Calculations on O 1s core-level photoemission in Cu2MgO4 [I4_1/a] with HSE yield an E_B referred to the valence-band maximum (VBM) of 526.40 eV.

With r²SCAN, we obtain for Pb 4f core-level photoemission in PbZrO3 [Amm2] (reference: lead, in space group 225) an E_B referred to the valence-band maximum (VBM) of 136.65 eV, a core-level shift (CLS) of -0.25 eV, an initial-state BE shift of -1.79 eV and a screening contribution to the core-level shift of 1.54 eV.

With r²SCAN, we obtain for Ti 2p core-level photoemission in LiNbO3-type MgTiO3 [R3c] (reference: titanium, in space group 194) an E_B referred to the valence-band maximum (VBM) of 454.92 eV, a core-level shift (CLS) of 1.12 eV, an initial-state BE shift of -0.88 eV and a screening contribution to the core-level shift of 2.00 eV.

Calculations on Se 3d core-level photoemission in Ag3NSeO3 [R3c] (reference: 2H-NbSe2, in space group 194) with r²SCAN yield an E_B referred to the valence-band maximum (VBM) of 58.02 eV, a core-level shift (CLS) of 4.92 eV, an initial-state BE shift of 3.96 eV and a screening contribution to the core-level shift of 0.96 eV.